{"compound": "Rh₃Y", "space_group": "P6₃/mmc", "method": "r2SCAN", "atomic volume [Å^3/atom]": 17.1}